Calculations on an O vacancy holding two H (charge +1; as two H on metals; the missing O was bonded to 1 Ga and 3 Zn; nearest metals Zn at 1.8 Å, Zn at 1.9 Å, Zn at 2.6 Å, Ga at 3.1 Å and In at 3.4 Å) in amorphous InGaZnO4 with HSE (remark: not checked against measurements; a learned potential made the glass; the structure isn't a minimum in HSE06) yield an energy relative to the mean of the two neighbouring charge states (positive if this form is never stable) of 2.22 eV.